DFT results

DFT-HSE06 predicts that a CsNa₂H₃(010) slab (Immm) (9.5 Å thick film) has a conduction band minimum below the vacuum level of 0.65 eV. sX-LDA gives a two-dimensional crystal of SiBiTe₃ (R3̄) (2-layer) a conduction band minimum below the vacuum level of 4.20 eV. DFT-r2SCAN predicts that an α-UO₃(101̄0) slab (P3̄m1) (16.3 Å thick film) has a conduction band minimum below the vacuum level of 5.74 eV. MGGAC predicts that the (100) surface of In4AlP5 (I-4m2) (4.1 Å film) has a conduction band minimum below the vacuum level of 3.57 eV. DFT-r2SCAN predicts that a SrPb₄Se₅(010) slab (Immm) (9.2 Å thick film) has a conduction band minimum below the vacuum level of 3.25 eV. HISS predicts that a BaGeP₂(110) slab (I4̄2d) (5.1 Å thick film) has a conduction band minimum below the vacuum level of 2.69 eV. DFT-PBEsol gives a MgBe₂Zn₂S₅(112̄0) slab (R3m) (5.5 Å thick film) a conduction band minimum below the vacuum level of 3.76 eV. sX-LDA predicts that a MgCuP(101̄0) slab (P6₃mc) (10.2 Å thick film) has a conduction band minimum below the vacuum level of 4.24 eV. DFT-PBEsol gives a KNaPdSe₂(110) slab (Cmc2₁) (14.3 Å thick film) a conduction band minimum below the vacuum level of 3.71 eV. DFT-r2SCAN predicts that a rhombohedral BaBiO₃(112̄0) slab (9.3 Å thick film) has a conduction band minimum below the vacuum level of 4.44 eV. DFT-HSE06 predicts that a LaTl₅Te₄(010) slab (C2/m) (9.2 Å thick film) has a conduction band minimum below the vacuum level of 3.01 eV. r2SCAN+D4 gives an InGa₃N₃As(010) slab (Cm) (8.7 Å thick film) a conduction band minimum below the vacuum level of 4.50 eV. HISS+SOC gives a RaCa₂As₂(112̄0) slab (P3̄m1) (12.2 Å thick film) a conduction band minimum below the vacuum level of 2.43 eV. r2SCAN+D3(BJ)-ATM gives a Rb₂YScS₄(112̄0) slab (P3̄m1) (5.9 Å thick film) a conduction band minimum below the vacuum level of 2.44 eV. LAK gives a sheet of GeO (Pca21) (2 layers) a conduction band minimum below the vacuum level of 2.75 eV. DFT-r2SCAN gives an In₂AlPSb₂(100) slab (I4̄m2) (4.4 Å thick film) a conduction band minimum below the vacuum level of 3.89 eV.